Calculated properties

According to PBEsol, Ru2IrCo3Ni2 in Pmmm (-1.5% biaxial strain in the (001) plane) has a maximum first-shell Ni–neighbour separation r_max of 2.584 Å and a strain component in the direction normal to (001) of 1.523 %.
At the PBEsol level, Mn4FeNi3 in Pmmm (+2% uniaxial strain along [010]) shows a maximum first-shell Ni–neighbour separation r_max of 2.859 Å and a strain averaged over the two transverse directions of -0.597 %.
At the PBEsol level, IrCo2Ni8 in C2/m (-2% uniaxial strain along [010]) shows a maximum first-shell Ni–neighbour separation r_max of 2.580 Å and a strain averaged over the two transverse directions of 0.776 %.
According to PBEsol, CoNi2 in C2/m (-2% uniaxial strain along [010]) has a maximum first-shell Ni–neighbour separation r_max of 2.495 Å and a strain averaged over the two transverse directions of 0.758 %.
At the r2SCAN level, ordered Cu2NiSi0.5Ge0.5O5 in Cm (+2.25% uniaxial strain along [001]) shows a maximum first-shell Ni–neighbour separation r_max of 2.165 Å and a strain averaged over the two transverse directions of -0.779 %.
According to r2SCAN, Ni2AgSn6 in C2/m (+1.5% biaxial strain in the (001) plane) has a maximum first-shell Ni–neighbour separation r_max of 2.867 Å and a strain component in the direction normal to (001) of -1.532 %.
At the PBEsol level, FePtPdNi in Pmm2 (-3.6% biaxial strain in the (100) plane) shows a maximum first-shell Ni–neighbour separation r_max of 2.676 Å and a strain component in the direction normal to (100) of 4.203 %.
At the r2SCAN level, CoNiV4Se8 in P-1 shows a maximum first-shell Ni–neighbour separation r_max of 2.510 Å.
According to r2SCAN, Fe7Ni in Pmmm (-2.25% biaxial strain in the (001) plane) has a maximum first-shell Ni–neighbour separation r_max of 2.482 Å and a strain component in the direction normal to (001) of 1.768 %.
At the PBEsol level, YNiS3 in Pnma (-1% biaxial strain in the (001) plane) shows a maximum first-shell Ni–neighbour separation r_max of 2.327 Å and a strain component in the direction normal to (001) of 2.430 %.
At the r2SCAN level, Ni2In in Cmcm shows a maximum first-shell Ni–neighbour separation r_max of 2.871 Å.
According to PBEsol, Fe3Ni in P2/m (+2% uniaxial strain along [100]) has a maximum first-shell Ni–neighbour separation r_max of 2.471 Å and a strain averaged over the two transverse directions of -0.367 %.
At the r2SCAN level, Hf4Co2NiPt in Pm (at 5 GPa) shows a maximum first-shell Ni–neighbour separation r_max of 2.698 Å and a volumetric strain of -2.700 %.
According to r2SCAN, Ni2AgCu2Al5 in C2/m (-2.4% biaxial strain in the (010) plane) has a maximum first-shell Ni–neighbour separation r_max of 2.682 Å and a strain component in the direction normal to (010) of 1.466 %.
At the PBEsol level, CoNiZnO4 in Imma (at 2.5 GPa) shows a maximum first-shell Ni–neighbour separation r_max of 2.013 Å and a volumetric strain of -1.158 %.
According to r2SCAN, PdPtNi4B2 in Amm2 (-0.8% biaxial strain in the (001) plane) has a maximum first-shell Ni–neighbour separation r_max of 2.033 Å and a strain component in the direction normal to (001) of 1.024 %.
According to r2SCAN, Zr2IrNiGe4 in Pm (-1.5% uniaxial strain along [001]) has a maximum first-shell Ni–neighbour separation r_max of 2.471 Å and a strain averaged over the two transverse directions of 0.627 %.
At the HSE06 level, α-NiMoO4 in C2/m (+1.6% biaxial strain in the (001) plane) shows a maximum first-shell Ni–neighbour separation r_max of 2.135 Å and a strain component in the direction normal to (001) of -1.312 %.
At the r2SCAN level, LaNiO3 in Imma (-4.5% biaxial strain in the (001) plane) shows a maximum first-shell Ni–neighbour separation r_max of 1.931 Å and a strain component in the direction normal to (001) of 4.474 %.
According to r2SCAN, La4NiO8 in Cmmm (-0.5% uniaxial strain along [001]) has a maximum first-shell Ni–neighbour separation r_max of 2.001 Å and a strain averaged over the two transverse directions of 0.157 %.
According to r2SCAN, Ta2IrNi8 in C2/m (-0.75% biaxial strain in the (001) plane) has a maximum first-shell Ni–neighbour separation r_max of 2.658 Å and a strain component in the direction normal to (001) of 0.776 %.
At the r2SCAN level, Nb8Mo6FeNi in Fmmm (at 6 GPa) shows a maximum first-shell Ni–neighbour separation r_max of 3.182 Å and a volumetric strain of -2.561 %.
At the r2SCAN level, Zr2NiGeSi in C2/m (+2.4% biaxial strain in the (001) plane) shows a maximum first-shell Ni–neighbour separation r_max of 2.465 Å and a strain component in the direction normal to (001) of -1.979 %.
At the PBEsol level, Fe2Pt5Ni3 in C2/m (-2% uniaxial strain along [010]) shows a maximum first-shell Ni–neighbour separation r_max of 2.811 Å and a strain averaged over the two transverse directions of 0.810 %.